First-principles data

formula & method & length of the longest Hf-Cl bond within the adsorbed species [angstrom] \\
\hline
HfCpCl3 adsorbed on Hf/N-terminated HfN(100) & rev-vdW-DF2 & 2.63 \\